Simulation summary

Compound  Symmetry  Case  experimental value  Theory  Remark  Result
NiPdZn2As2  P-4m2  -  -  PET-OMat-S (machine-learned potential)  -  single-crystal elastic constant C44 30.33 GPa; ν (Hill average) 0.390; longitudinal wave velocity of the polycrystalline aggregate 4.280 km s⁻¹; transverse sound velocity v_t of the polycrystalline aggregate 1.821 km s⁻¹; θ_D from elastic constants 240.1 K
InAl3AsSb3  R3m  -  -  hybrid DFT (HSE06)  -  average volume per atom 29 A^3/atom
CdHgSTe  R3m  -2.4% biaxial strain in the (10-10) plane  -  MACE-MPA-0 (machine-learned potential)  without LO-TO splitting  ω_max(Γ) 264 cm⁻¹
Ga4P2AsSb  P-4m2  -  -  PET-OMat-S (machine-learned potential)  -  single-crystal elastic constant C44 47.37 GPa; ν (Hill average) 0.245; empirically estimated Vickers hardness 5.658 GPa; longitudinal wave velocity of the polycrystalline aggregate 4.858 km s⁻¹; transverse sound velocity v_t of the polycrystalline aggregate 2.824 km s⁻¹; θ_D from elastic constants 324.5 K
Fe4Ni5  I4/mmm  -  -  hybrid DFT (HSE06)  doubtful: it relaxed to a cell whose proportions differ from the given one's by over 8%  density of states within about 0.2 eV of the Fermi energy 0.245 states/eV per atom; spin polarization ratio near the Fermi energy -7.89 %; largest single-site spin moment (m_max) 3.430 Bohr magnetons
In2S (indium(I) sulfide)  P-3m1  -  -  DFT (PBEsol)  -  average volume per atom 24 A^3/atom
In2PAs  C2/m  -  -  DFT (PBEsol)  -  density of states within about 0.4 eV of the Fermi energy 0.473 states/eV per atom; largest normal-mode wavenumber at the simulation cell's Brillouin-zone center 237.1 cm⁻¹
VMnIrNi  Pmmm  -1% uniaxial strain along [100]  -  PBEsol+DMFT  -  calculated bandgap energy 0.0 eV
MnGa  P213  at a pressure of 10 GPa  -  SOGGA  -  density of states within about 0.2 eV of the Fermi energy 0.807 states/eV per atom; spin polarization ratio near the Fermi energy -15.31 %; largest single-site spin moment (m_max) 1.738 Bohr magnetons
TaPt  P4/nmm  +1.5% biaxial strain in the (100) plane  -  r²SCAN+D3(BJ)  -  density of states within about 0.2 eV of the Fermi energy 0.419 states/eV per atom; mean magnitude of the group velocity on the Fermi surface 6.155 10⁵ m/s; energy relative to the unstrained structure 5.859 meV per atom; ⟨σ_∥⟩ (tension positive) 3.615 GPa
Cr3Si-type Mo3Al  -  -  density 8.2 g/cm³, a = 4.95 Å (A15)  DFT (r2SCAN)  -  theoretical density 8.645 g/cm^3; average nearest-neighbour interatomic distance 2.546 Å; a-axis lattice constant 4.945 Å; average distance d_avg from Al to the 12 nearest atoms 2.765 Å
NaB2NbO6  R-3  -  -  DFT (r2SCAN)  -  theoretical density 3.545 g/cm^3; average nearest-neighbour interatomic distance 1.543 Å; a-axis lattice constant 4.907 Å; lattice parameter c 15.73 Å; avg. NN distance at the Na site (6 neighbors) 2.475 Å